Calculated properties

Task: estimate the PBE result for a 2D sheet of In$_2$SeS (+0.5% in-plane biaxial strain).
Answer: electron effective mass 0.21 mₑ

Task: estimate the PBEsol+D3(BJ) result for LaMg$_4$NaSb$_4$ (P2/m).
Answer: electron effective mass 0.31 mₑ

Task: estimate the mBJ result for Ti$_2$GeO$_6$ (C2) (remark: doubtful).
Answer: electron effective mass 2.18 mₑ

Task: estimate the PBE result for Ag$_2$NaPS$_4$ (P$\bar{4}$2$_1$m).
Answer: electron effective mass 0.27 mₑ

Task: estimate the revPBE result for cubic perovskite lead metastannate.
Answer: electron effective mass 0.23 mₑ

Q: What does PBEsol give for Nb$_3$Ca$_2$NaO$_{10}$ (P4/mmm)?
A: The electron effective mass is 0.44 mₑ.

Task: estimate the LDA result for Al$_2$SeS (P$\bar{6}$m2) (under biaxial strain of +3% in the (0001) plane).
Answer: electron effective mass 0.63 mₑ

Task: estimate the WC result for NbLi$_2$AsO$_6$ (R3).
Answer: electron effective mass 1.10 mₑ

Task: estimate the PBEsol result for TiZnLi$_2$H$_8$ (P$\bar{1}$) (+3% axial strain in the [001] direction) (remark: doubtful).
Answer: electron effective mass 1.34 mₑ

Q: What does rev-vdW-DF2 give for MoWO$_6$ (Pmn2$_1$) (under biaxial strain of -1% in the (010) plane)?
A: The electron effective mass is 0.67 mₑ.

Q: What does rev-vdW-DF2 give for SnHf$_2$GeO$_8$ (Cmmm) (biaxially strained by +1.5% in the (010) plane, cell otherwise fixed)?
A: The electron effective mass is 0.32 mₑ.

Task: estimate the r2SCAN+D3(BJ) result for spinel CdAl2O4 (Fd-3m).
Answer: electron effective mass 0.33 mₑ